First-principles data

With DFT-r2SCAN, we obtain for Zn-doped InAs (F-43m, 2.8×10²⁰ cm⁻³, 1.56% of In sites substituted) (periodically arranged neutral impurities, cell dimensions from r2SCAN+rVV10 for the undoped crystal, no spin-orbit interaction) (remark: not checked against measurements) an E_V − E_F (undoped host with the same number of holes in jellium) of 0.115 eV. Calculations on the reaction vtms* → Si(CH3)2(CHCH2)* + CH3* on Al-terminated θ-CuAl2(001) (vtms: vinyltrimethylsilane, SiC5H12) with harmonic transition-state theory on optB88-vdW//rev-vdW-DF2 (remark: the same calculation in rev-vdW-DF2 missed its lab check on barriers) yield a lg(k_fwd/s⁻¹) at 200 °C of -5.1, a lg(k_fwd/s⁻¹) at 300 °C of -2.0, a lg(k_fwd/s⁻¹) at 400 °C of 0.2, a log10 k_b (s⁻¹ per site, unit coverages) at 300 °C of -1.6 and a log10 of the reactive uptake coefficient per gas-surface collision at T = 300 °C of -6.6. With CCSD(T)//ωB97X-D3(BJ), we obtain for the gas-phase dissociative electron attachment e⁻ + SnMe2I → SnMeI + CH3⁻ (remark: not checked against measurements) a 0 K thermochemical threshold energy of 1.31 eV. Calculations on gaseous InMePh (name: methyl(phenyl)indium) with binary-encounter-Bethe (BEB) theory on Hartree-Fock orbitals with an ωB97M-V threshold (remark: not checked against measurements) yield a total electron-impact ionization cross section at 50 eV of 19.0 Å², a total electron-impact ionization cross section at 70 eV of 19.9 Å², a total electron-impact ionization cross section at 100 eV of 19.3 Å², a total electron-impact ionization cross section at 200 eV of 15.4 Å², a total electron-impact ionization cross section at 500 eV of 9.12 Å² and a total electron-impact ionization cross section at 1000 eV of 5.57 Å². Calculations on the vapor-phase conversion of MoCl4 and N2O to MoOCl4 and N2 via oxygen transfer with PW6B95-D3(BJ)//ωB97X-D3(BJ) (remark: the same calculation in ωB97M-V missed its lab check on activation energies; spin-contaminated) yield an activation enthalpy ΔH‡ at 298 K for the singlet pathway from isolated reactants of 129.9 kJ/mol. Calculations on a random distribution of interstitial nitrogen in Ir (Fm-3m, #225) (concentration of 5.8 per 100 host sites) with r2SCAN on PBEsol geometries yield an approximate relative contribution of iridium to the PDOS at E_F of 99 % and an approximate relative contribution of nitrogen to the PDOS at E_F of 1 %. Calculations on CHCHC_ad → CHCC_ad + H_ad on TiSi2(021) (C49 phase, Si termination, axes b > c > a) with r2SCAN+rVV10//rev-vdW-DF2 (remark: not checked against measurements) yield a reaction energy for separately adsorbed reactants and products of 0.39 eV. With detailed balance with unit sticking on r2SCAN+rVV10//rev-vdW-DF2, we obtain for Al(dmap)(CH3)2 adsorbed on Ni(111) (dmap: 1-dimethylamino-2-propoxide) (remark: the same calculation in rev-vdW-DF2 missed its lab check on binding energies) a log10 k_des(200 °C) in s⁻¹ of 2.5, a log10 k_des(300 °C) in s⁻¹ of 5.1 and a log10 k_des(400 °C) in s⁻¹ of 7.0. Calculations on the aqueous cleavage of the Si-O bond of SiF3-OSi(CH3)3 (a cluster model of a silylated oxide or low-k film) by acid hydrolysis with H3O⁺ (microsolvated by 3 extra waters, 1 mol/L etchant, associative route) with ωB97M-V/SMD//B3LYP-D4 (remark: this method missed its lab check; a structure keeps a stray imaginary mode) yield a Gibbs free energy of the third intermediate (adduct) relative to the separated reactants at 25 °C of 54.7 kJ/mol. With HSE06 on r2SCAN geometries, we obtain for an H atom (neighbours Ga at 1.67 Å (which has 4 O), Ga at 1.72 Å (4 O); nearest O at 2.49 and 2.55 Å) at an O vacancy holding two H (charge +2; as one H on metal and a hydroxyl; the missing O was bonded to 1 In and 2 Ga; nearest metals Ga at 1.6 Å, Ga at 2.0 Å, In at 2.6 Å, Ga at 3.2 Å and Ga at 3.3 Å) in amorphous mixed oxide of indium, gallium and zinc in the atomic proportions 1:4:1 (remark: such values missed their lab check, which had only other elements; a learned potential made the glass) an electric quadrupole coupling constant C_Q of the ²H nucleus of 0.104 MHz and a quadrupolar asymmetry parameter η_Q of 0.02. With ωB97X-D3(BJ), we obtain for the gas-phase silylation reaction MoO2Cl2 + SiHCl3 → MoO2(SiCl3)Cl + HCl (remark: a species has a lower, rearranged form) a change in entropy from reactants to products at 298 K and 1 bar of -8.4 J/(mol K) and a zero-point energy correction to the reaction enthalpy of -7.4 kJ/mol. Calculations on an Ir interstitial defect (Ir_i) in β-Si3N4 (P63/m, #176) (net spin moment: 1 μB for charge -2, 0 μB for charge -3, metastable defect configuration for charge -3) with HSE06 + one-dimensional multiphonon theory (remark: one charge is never the lowest (negative U); the repulsion is overstated; such values missed their lab check badly, and real capture can be far faster) yield a direct multiphonon electron capture cross-section at 300 K, charge state -2 of 4.4e-22 cm², a direct multiphonon electron capture cross-section at 150 K, charge state -2 of 1.2e-23 cm², a direct multiphonon electron capture cross-section at 450 K, charge state -2 of 2.7e-21 cm², a direct multiphonon electron capture coefficient at 300 K for the defect in charge state -2 of 6e-15 cm³/s and an apparent activation energy for thermally activated electron capture, from σ_n(T) near 300 K, capture at charge -2 of 0.12 eV. Calculations on substitutional Al on the Si site (Al_Si) in 4H-SiC (4H polytype, charge 0, spin 1/2, on the hexagonal site of Si, about C1 symmetry, nucleus: C with 3 Si at 1.85 to 1.86 Å and 1 Al at 2.01 Å, with the most spin) with r2SCAN on HSE06 geometries (remark: the cell is far too small for this state; sensitive to the k-mesh; rough, as it's sensitive to the k-mesh; in a test radical the isotropic part was over 25% off the all-electron value) yield an isotropic HFCC for ¹³C of 10.6 MHz and an anisotropic ¹³C HFC A_aniso (A∥ = A_iso + 2A_aniso) of 8.66 MHz. With harmonic transition-state theory on rev-vdW-DF2, we obtain for the reaction TaHI4* + H* → TaI4* + H2* on Al-terminated Al3Ta(110) (remark: this method missed its lab check on barriers) a log10(k_f/s⁻¹) at 200 °C, per site at unit coverages of 1.5, a log10(k_f/s⁻¹) at 300 °C, per site at unit coverages of 3.6, a log10(k_f/s⁻¹) at 400 °C, per site at unit coverages of 5.0 and a log10 k_b (s⁻¹ per site, unit coverages) at 300 °C of 0.4. With LAK on r2SCAN geometries, we obtain for the 24 Ga atoms in low-density amorphous structure of InGaZnO4 at 5.53 grams per cubic centimetre (pristine structure from quench run 6) (remark: such values missed their lab check; a learned potential made the glass) an overall mean magnitude of the ⁷¹Ga NMR quadrupolar coupling C_Q of 16.4 MHz, an average magnitude of C_Q(⁷¹Ga) for the 21 Ga atoms bonded to 4 O of 16.6 MHz and an average magnitude of C_Q(⁷¹Ga) for the 3 Ga atoms bonded to 5 O of 15.2 MHz. With rev-vdW-DF2, we obtain for the loss of one H atom from adsorbed CH2C(N)CHO to the Cu(111) surface, leaving CH2C(N)CO* and H* a length of the breaking C-H bond in the transition state of 1.64 Å, a magnitude of the TS imaginary frequency with the slab atoms held fixed of 724 cm-1, a net Bader charge of the adsorbate at the transition state of -0.99 e and a zero-point vibrational energy correction to the forward reaction barrier of -0.22 eV. With HSE06 ΔSCF on r2SCAN+rVV10 geometries, we obtain for a surface O atom (bonded to 3 Al; accepting an H bond from O; 2.9 Å below the adsorbate-free surface's top heavy atom) beside intact adsorbed WOCl4 on a-Al2O3 functionalized with OH at 7.2 groups/nm² (surface coverage 0.90 nm⁻²) (remark: its lab check passed, but had no case like this; one small patch, and a learned potential made the glass; the surface is metastable, as it has a lower form; a bond of the surface opens) an O 1s BE (vs. E_vac of the adsorbate-free surface, one-point calibration to experiment) of 535.82 eV and an O 1s relative binding energy (substrate line set to zero) of -0.17 eV. With RPBE//rev-vdW-DF2, we obtain for the step in which adsorbed CHNC and adsorbed O react to give adsorbed CNC and adsorbed OH on Co(0001) a barrier height from the separately adsorbed reactants of 1.31 eV. Calculations on Pd on Al's site in wurtzite AlN (P63mc) (neutral, 3 unpaired electrons, 1e20 defects/cm³) with HSE06 (partly with r2SCAN force constants) + T-matrix and Boltzmann transport (remark: the same calculation in r2SCAN missed its lab check; leaves out scattering by the defect's spin or reorientation) yield a defect contribution to the mean phonon scattering rate at 2 THz of 3.2 ns⁻¹, a defect contribution to the mean phonon scattering rate at 3 THz of 150 ns⁻¹, a defect contribution to the mean phonon scattering rate at 4 THz of 240 ns⁻¹, a defect contribution to the mean phonon scattering rate at 6 THz of 58 ns⁻¹, a defect contribution to the mean phonon scattering rate at 8 THz of 80 ns⁻¹ and a defect contribution to the mean phonon scattering rate at 12 THz of 100 ns⁻¹. Calculations on SiI4 adsorbed on H-terminated Si(100)-(2×1) with one H per dimer atom (adsorbed as the whole molecule, 0.85 per square nanometre) with ωB97M-V//r2SCAN+rVV10 (remark: not checked against measurements) yield an adsorbate binding energy E_b (more negative = stronger binding) of -0.60 eV. Calculations on MoCl3(ads) on Si-terminated MoSi2(112), tetragonal phase with detailed balance with unit sticking on rev-vdW-DF2 (remark: this method missed its lab check on binding energies; some starts fell apart, so it may be short-lived) yield a log10 k_des(200 °C) in s⁻¹ of -32.7, a log10 k_des(300 °C) in s⁻¹ of -23.8 and a log10 k_des(400 °C) in s⁻¹ of -17.6. With r2SCAN+rVV10, we obtain for a slab of hexagonal wurtzite Ga0.67Sc0.33N(0001) in contact on both sides with the (0001) surface of short-circuited titanium electrodes (8 cation planes thick, ordered alloy with zigzag chains of the rarer cation, hcp Ti strained to fit the film, single domain, at the interface that the polarization points away from) (remark: not checked against measurements; an electrode reconstructed; an interface reacted) a number of contacts from film Sc to electrode Ti, normalized by interface area of 21.1 per nm², a closest Sc(film)···Ti(electrode) contact of 2.94 Å and an average Sc–Ti contact length (Sc in the film, Ti in the electrode) of 3.37 Å. Calculations on a Zn atom (bonded to 4 O; 2.89 Å from the defect) at an O vacancy holding one H (charge -1; as H on metal; the missing O was bonded to 3 In; nearest metals In at 1.9 Å, In at 2.2 Å, In at 2.4 Å, In at 2.5 Å and Ga at 3.6 Å) in amorphous In-Ga-Zn oxide (In:Ga:Zn = 5:1:6) with LAK on r2SCAN geometries (remark: such values missed their lab check; a learned potential made the glass; it may ionize in a larger cell; metals trap two of the electrons, and in HSE06 such forms are almost never as stable as charge +1; includes a lasting rearrangement of the glass) yield a C_Q(⁶⁷Zn) of -10.4 MHz. Calculations on an O atom (bonded to 1 In, 1 Ga and 1 Zn; to 1 In, 1 Ga and 2 Zn without the defect; 3.39 Å from the defect) at interstitial H (charge +1; as a hydroxyl; nearest metals Zn at 2.4 Å, In at 2.6 Å, In at 2.6 Å, Ga at 2.9 Å and Ga at 3.0 Å) in amorphous mixed oxide of indium, gallium and zinc in the atomic proportions 1:2:1 with HSE06 on r2SCAN geometries (remark: such values missed their lab check; a learned potential made the glass) yield an electric quadrupole coupling constant C_Q of the O-17 nucleus of 5.44 MHz. Calculations on Ru_i in amorphous Ti37Al27C36 (initially placed in the largest voids and relaxed, averaged over sites) with DFT-r2SCAN (remark: not checked against measurements; a learned potential made the glass; the glass settled further at some sites) yield an E_sol (ref. bulk Ru) of -1.00 eV. Calculations on an In atom (bonded to 4 O; to 5 O without the defect; 2.15 Å from the defect) at an O vacancy (charge 0; the missing O was bonded to 3 In and 1 Zn; nearest metals In at 1.7 Å, Zn at 1.8 Å, In at 2.2 Å, In at 3.0 Å and In at 3.3 Å) in amorphous In-Zn-O with In:Zn = 2:1 with LAK on r2SCAN geometries (remark: such values missed their lab check, which had only other elements; a learned potential made the glass; it may ionize in a larger cell) yield a C_Q (e²qQ/h) of ¹¹⁵In of 215 MHz. With RPBE//rev-vdW-DF2, we obtain for *SiHCl → *SiCl + *H on TaSi2(10-12) (Si-terminated) an activation energy from the adsorbed reactant of 0.01 eV. With detailed balance with unit sticking on RPBE//rev-vdW-DF2, we obtain for adsorbed O2 on the silicon-terminated (210) surface of HfSi (indexed with b < c < a) (remark: the same calculation in rev-vdW-DF2 missed its lab check on binding energies; some starts fell apart, so it may be short-lived) a log10 k_des(200 °C) in s⁻¹ of -5.3, a log10 k_des(300 °C) in s⁻¹ of -1.6 and a log10 k_des(400 °C) in s⁻¹ of 1.0. With DFT-PBEsol, we obtain for the W vacancy on Si-terminated W5Si3-type W5Si3(110) (top atoms shifted to the lowest form found in the cut's own cell) (remark: the same calculation in r2SCAN missed its lab check on pure metals' adatoms; a lower path may exist) a barrier height for migration crosswise to [001] of 4.50 eV and a Q_⊥ (E_f + E_m) for diffusion perpendicular to [001], stoichiometric crystal at 300 °C of 6.16 eV. Calculations on the reaction Mo(HF)(NH)F3* → Mo(NH)F3* + HF* on Mo/N-terminated β-Mo2N(001) with optB88-vdW//rev-vdW-DF2 (remark: the same calculation in rev-vdW-DF2 missed its lab check) yield an activation energy from the adsorbed reactant of 0.10 eV. Calculations on the loss of one H atom from adsorbed CH3CH(CH3)O to the Rh(111) surface, leaving CH3C(CH3)O* and H* with r2SCAN+rVV10//rev-vdW-DF2 (remark: the same calculation in rev-vdW-DF2 missed its lab check; the slab's lower magnetic state isn't used) yield an activation energy from the adsorbed reactant of 0.58 eV. With DFT-r2SCAN, we obtain for SiO2 (P3121, #152) (alpha-quartz lattice, isotropic in-plane tensile strain on (10-10), stress-free in the perpendicular direction) a min. phonon freq. (22% biaxial strain, small-supercell q-points, excl. Γ acoustic modes, imaginary if < 0) of 2.91 THz.